Computed values

Formula & System & Method & Remark & Result \\
\hline
amorphous HfO₂ with 6.7 OH/nm² & reaction [C2H2N3]* + HfCp(NMe2)3 → NMe2* + [C2H2N3]Hf(C5H5)(NMe2)2* (HfCp(NMe2)3 = (cyclopentadienyl)tris(dimethylamido)hafnium) at a full inhibitor layer of 1,2,4-triazole (bound by triazole + OH* → C2H2N3* + H2O; 4.2 per nm²), less one molecule per cell,, lateral cell area 1.19 nm², under 10 Pa of gas & transition-state theory on ωB97M-V//r2SCAN+rVV10 & not checked against measurements; an unconfirmed saddle; one patch of a glass that a learned potential made; with estimated vibrations & common logarithm of the forward reaction rate coefficient (per second, from the adsorbed state) at 250 °C -4.5 \\
dehydrated amorphous SiO₂ with 1.4 free OH groups per nm² and strained, exposed Si atoms & reaction [C2H6N]* + Ru(tmm)(CO)3 → [C2H6N]Ru(tmm)(CO)2* + CO (Ru(tmm)(CO)3 = tricarbonyl(trimethylenemethane)ruthenium) at a full inhibitor layer of (dimethylamino)trimethylsilane (bound by SiMe3(NMe2) → SiC3H9* + C2H6N*; 0.7 per nm²), lateral cell area 1.45 nm², under 10 Pa of gas & transition-state theory on optB88-vdW//r2SCAN+rVV10 & not checked against measurements; an unconfirmed saddle; one patch of a glass that a learned potential made; the slab has a lower form; with estimated vibrations & common logarithm of the forward reaction rate coefficient (per second, from the adsorbed state) at 250 °C -8.9 \\
clean Ru(0001) & reaction [C6H6N]* + Al(iBu)3 → iBu* + [C6H6N]Al(iBu)2* (Al(iBu)3 = triisobutylaluminium) at a full inhibitor layer of aniline (bound by aniline → C6H6N* + ½ H2; 1.9 per nm²), lateral cell area 1.57 nm², under 10 Pa of gas & transition-state theory on optB88-vdW//r2SCAN+rVV10 & not checked against measurements; a higher saddle may lie on the way; an unconfirmed saddle; with estimated vibrations & common logarithm of the forward reaction rate coefficient (per second, from the adsorbed state) at 250 °C 6.3 \\
bare W(110) & reaction [C6H5S]* + HfCl4 → Cl* + [C6H5S]HfCl3* at a full inhibitor layer of benzenethiol (bound by PhSH → C6H5S* + ½ H2; 2.0 per nm²), less one molecule per cell,, 1.48 nm² cell, gas at 10 Pa & transition-state theory on optB88-vdW//r2SCAN+rVV10 & not checked against measurements; a higher saddle may lie on the way; with estimated vibrations & common logarithm of the forward reaction rate coefficient (per second, from the adsorbed state) at 250 °C 5.2 \\
clean Cu(111) & reaction HfCl4 → HfCl3* + Cl* at a full inhibitor layer of isopropanol (bound by iPrOH → C3H7O* + ½ H2; 3.4 per nm²), lateral cell area 1.48 nm², under 10 Pa of gas & transition-state theory on optB88-vdW//r2SCAN+rVV10 & not checked against measurements; from a constrained structure, not a true saddle; includes a rearrangement of the surface; the inhibitors move aside, over an unknown barrier; the top may be a constrained point on the way into the layer; with estimated vibrations & common logarithm of the forward reaction rate coefficient (per second, from the adsorbed state) at 250 °C 9.1 \\
bare (100) face of TiN & reaction Ru(chd)(CO)3 → C9H7O3Ru* + H* (by C-H scission, on the surface's metal atoms; Ru(chd)(CO)3 = tricarbonyl(1,3-cyclohexadiene)ruthenium) at a full inhibitor layer of aniline (bound by aniline → C6H6N* + ½ H2; 4.5 per nm²), lateral cell area 1.78 nm², under 10 Pa of gas & transition-state theory on rev-vdW-DF2//r2SCAN+rVV10 & not checked against measurements; from a constrained structure, not a true saddle; with estimated vibrations & common logarithm of the forward reaction rate coefficient (per second, from the adsorbed state) at 250 °C -34.7 \\
clean Mo(110) & reaction MoO2Cl2 → MoO2Cl* + Cl* at a full inhibitor layer of butyltrihydroxysilane (bound by Si(nBu)(OH)3 → SiC4H11O3* + ½ H2; 5.2 per nm²), lateral cell area 1.54 nm², under 10 Pa of gas & transition-state theory on optB88-vdW//r2SCAN+rVV10 & not checked against measurements; from a constrained structure, not a true saddle; the adsorbed precursor is ionized, so this holds only at about one per cell; the inhibitors move aside, over an unknown barrier; the reference layer relaxed to a lower form; the top may be a constrained point on the way into the layer; with estimated vibrations & common logarithm of the forward reaction rate coefficient (per second, from the adsorbed state) at 400 °C -6.3 \\
amorphous MoO₃ surface bearing 4.1 OH groups per square nanometer, a model of the native oxide on Mo metal & reaction [C5H4N]H* + Hf(NMe2)4 → [C5H4N]Hf(NMe2)3* + HNMe2 (Hf(NMe2)4 = tetrakis(dimethylamido)hafnium) at a full inhibitor layer of pyridine (bound by pyridine → C5H4N* + H*; 2.0 per nm²), lateral cell area 1.46 nm², under 10 Pa of gas & transition-state theory on rev-vdW-DF2//r2SCAN+rVV10 & not checked against measurements; from a constrained structure, not a true saddle; its electronic state is in doubt; one patch of a glass that a learned potential made; with estimated vibrations & common logarithm of the forward reaction rate coefficient (per second, from the adsorbed state) at 250 °C 9.7 \\
Cu2O(100) with 5.6 bridging OH per nm² (a model of copper's native oxide) & reaction O-[C4H12NSi]* + HfCl4 → O-HfCl3* + [C4H12NSi]Cl at a full inhibitor layer of bis(dimethylamino)dimethylsilane (bound by SiMe2(NMe2)2 + H* → SiC4H12N* + C2H7N; 1.4 per nm²), less one molecule per cell,, 1.43 nm² cell, gas at 10 Pa & transition-state theory on HSE06-D3(BJ)//r2SCAN+rVV10 & not checked against measurements; with estimated vibrations & common logarithm of the forward reaction rate coefficient (per second, from the adsorbed state) at 250 °C -8.5 \\
Si(100)-(2×1) with two H per dimer, one on each dimer atom & reaction MoO2Cl2 → MoOCl2* + O*, lateral cell area 1.18 nm², under 10 Pa of gas & transition-state theory on optB88-vdW//r2SCAN+rVV10 & r2SCAN+rVV10 missed its lab check on sticking probabilities; a lower, reacted state exists; a spin crossing wasn't calculated; a structure isn't fully relaxed; the path was followed in a higher electronic state; with estimated vibrations & common logarithm of the forward reaction rate coefficient (per second, from the adsorbed state) at 250 °C 1.7 \\
amorphous Al₂O₃ with 7.2 OH/nm² & reaction [C2H5O]* + Mo(NtBu)2(NMe2)2 → NMe2* + [C2H5O]Mo(NtBu)2(NMe2) (Mo(NtBu)2(NMe2)2 = bis(tert-butylimido)bis(dimethylamido)molybdenum) at a full inhibitor layer of ethanol (bound by EtOH + OH* → C2H5O* + H2O; 5.4 per nm²), less one molecule per cell,, lateral cell area 1.11 nm², under 10 Pa of gas & transition-state theory on ωB97M-V//r2SCAN+rVV10 & not checked against measurements; crowded by its periodic images; from a constrained structure, not a true saddle; one patch of a glass that a learned potential made; the constraint may raise the top; the slab has a lower form; with estimated vibrations & common logarithm of the forward reaction rate coefficient (per second, from the adsorbed state) at 250 °C -6.9 \\
Si₀.₅Ge₀.₅(100)-2×1 surface with one hydrogen atom bonded to each end of every dimer & reaction Si-H* + B2H6 → Si-B2H5* + H2, lateral cell area 1.22 nm², under 10 Pa of gas & transition-state theory on HSE06-D3(BJ)//r2SCAN+rVV10 & r2SCAN+rVV10 missed its lab check on sticking probabilities; an approximate top, which may be no true saddle; one random arrangement of the alloy; with estimated vibrations & common logarithm of the forward reaction rate coefficient (per second, from the adsorbed state) at 250 °C -2.9 \\
hydroxylated wurtzite ZnO(0001) (5.6 bridging OH/nm²) & reaction Hf(NMe2)4 → Hf(NMe2)3* + NMe2* (Hf(NMe2)4 = tetrakis(dimethylamido)hafnium) at a full inhibitor layer of (dimethylamino)trimethylsilane (bound by SiMe3(NMe2) + H* → SiC3H9* + C2H7N; 2.8 per nm²), less one molecule per cell,, lateral cell area 1.44 nm², under 10 Pa of gas & transition-state theory on optB88-vdW//r2SCAN+rVV10 & not checked against measurements; a lower path may exist; a surface atom is drawn up, over an unknown barrier; from a constrained structure, not a true saddle; the polar slab has an unscreened field; the top may be a constrained point on the way into the layer; with estimated vibrations & common logarithm of the forward reaction rate coefficient (per second, from the adsorbed state) at 250 °C -0.7 \\
amorphous Si₃N₄ functionalized with fluorine at 4.3 atoms/nm² and NH at 4.3 groups/nm² & reaction RuCp2 → Ru(C5H5)* + C5H5* (opening one of the surface's Si-N bonds; RuCp2 = bis(cyclopentadienyl)ruthenium), lateral cell area 1.16 nm², under 10 Pa of gas & transition-state theory on HSE06-D3(BJ)//r2SCAN+rVV10 & r2SCAN+rVV10 missed its lab check on sticking probabilities; a higher saddle may lie on the way; crowded by its periodic images; its edge-sharing tetrahedra may be unusually reactive; one patch of a glass that a learned potential made; the saddle covers only part of the step; the slab has a lower form; with estimated vibrations & common logarithm of the forward reaction rate coefficient (per second, from the adsorbed state) at 250 °C -15.3 \\